First-principles data

Task: estimate the GGA-PBEsol result for Al3NPAs [P3m1].
Answer: cell volume per atom 18 Å3/atom